calcium platinum aluminum germanide (CaPt2AlGe) [P4/nmm, tetragonal], (100) surface, 6.1 Å film; DFT-PBEsol; work function φ 4.01 eV
AsClTe, As_Te× in a sheet, 36-atom cell; DFT (r2SCAN) (remark: doubtful); work function φ 6.97 eV
Sc-Mn-Rh compound Sc2MnRh3 [Cmmm, orthorhombic], (100) surface, 8.7 Å film; HSEsol; work function φ 4.08 eV
lithium chromium selenide (LiCrSe2), (11-20)-cut slab, about 7 Å thick ({110} on the underlying cubic axes), with Cu for the outermost Li; WC; work function φ 4.94 eV
RhAl8 [I4/mmm], (100) surface, 8.4 Å film; WC; work function φ 3.77 eV
Ta-Mo compound TaMo3 [C2/m, monoclinic], (100) surface, 7.9 Å film; DFT (r2SCAN); work function φ 3.99 eV
Mg-Ni-Sn compound MgNiSn2 [Cmmm, orthorhombic], (100) surface, 4.6 Å film; HSE12s; work function φ 4.20 eV
Ba-Cu-Al compound BaCu2Al [P6_3/mmc, hexagonal], (10-10) surface, 3.7 Å film; DFT (r2SCAN) (remark: doubtful); work function φ 3.57 eV
Ti2InS [R3m], (11-20) surface, 8.4 Å film; DFT-PBEsol; work function φ 3.62 eV
Ta-Mo compound Ta6Mo [R-3, rhombohedral], (10-11) surface, 8.2 Å film; mBEEF; work function φ 3.90 eV
MgMnZn6 [Amm2], (010) surface, 4.1 Å film; AM05; work function φ 3.14 eV
Mg3RhCu2, (110) film, about 9 Å thick, with Zn for the outermost Mg; WC; work function φ 4.31 eV
WPt2Ni [I4/mmm], (100) surface, 3.8 Å film; DFT (LDA); work function φ 5.39 eV
TiIrAu [C2/m], (100) surface, 8.7 Å film; DFT-PBEsol; work function φ 4.84 eV
zirconium titanium nitride (Zr2TiN2) [C2/m, monoclinic], (010) surface, 9.2 Å film; r²SCAN+SOC; work function φ 3.37 eV
TiNiSb [F-43m], (110) surface, 8.3 Å film; DFT (r2SCAN); work function φ 4.45 eV